Simulation summary

We ran r2SCAN on an O atom (bonded to 2 In and 1 Zn; 3.70 Å from the defect) at an O vacancy (charge +2; the missing O was bonded to 4 In; nearest metals In at 2.3 Å, In at 2.5 Å, In at 2.6 Å, Zn at 3.2 Å and In at 3.4 Å) in amorphous In-Ga-Zn oxide (In:Ga:Zn = 4:2:3) (remark: such values missed their lab check; a learned potential made the glass) and found that its NQCC C_Q for ¹⁷O is 4.99 MHz and its quadrupole asymmetry parameter η is 0.33.
We ran r2SCAN on a free-standing [110] NW (diameter 0.78 nm) of ScAl (Pm-3m, cubic) (Al6Sc6 per period, 12 atoms in total) (remark: this method missed its lab check on elements' work functions; magnetic here, unlike the bulk, perhaps spuriously) and found that its work function Φ is 3.34 eV.
We ran r²SCAN ΔSCF on r²SCAN+rVV10 geometries on a surface O atom (bonded to Si, and to Sb of the adsorbate; 0.4 Å below the adsorbate-free surface's top heavy atom) beside the adsorbed product of the step O-Sb(NMe2)2* + H → O-Sb(NMe2)(NMeCH2)* + H2 (earlier: Sb(NMe2)3 binds at O-H and loses NMe2 as HNMe2) on α-cristobalite SiO2(101) with 4.9 single silanols per nm² (coverage 0.61 per nm²) (remark: its lab check passed, but had no case like this; the product may have lower forms; less sure, as electrons probably drifted into a level that the hole pulls down) and found that its O 1s core ionization energy (relative to the vacuum level of the surface with no adsorbate, calibrated using one experimental peak) is 536.76 eV, its O 1s core-level shift with respect to the substrate line is -1.21 eV and its final-state (screening) contribution to the O 1s binding energy shift from the substrate line is -0.84 eV.
When the band of the Hf-F stretch of F bonded to three Hf (mixed with the skeletal bend at Hf bonded to four F and three O; skeletal bend at Hf bonded to five F and three O; 3 modes per cell) on fluorinated monoclinic HfO2(-111), with 18.3 F per nm² (cell covering 1.3 square nanometres) is calculated with r²SCAN+rVV10 (remark: not checked against measurements; less sure, as it couples to atoms that were held), the integrated IR absorption intensity per cell, polarised along the surface normal is 0.0 km/mol.